- In4Al2NSb5 in Pm, #6: PBEsol heat of formation 0.0 eV/atom